Computed values

As2 Cu2 Ti1 (P-3m1)
functional: HSE06
atomic volume: 16 Å³ per atom

rutile GeO2 (P42/mnm), +1.8% shear strain between [001] and [100]
functional: r2SCAN
E_strained − E_unstrained: 1.496 meV per atom
shearing stress: 2.849 GPa

OsPdP (F-43m)
functional: PBEsol
ΔEf: -0.2 eV atom⁻¹

Si2 Sn3 (R-3m)
functional: r2SCAN
mean density of states in a window of roughly ±0.2 eV centred on EF: 0.029 states/eV per atom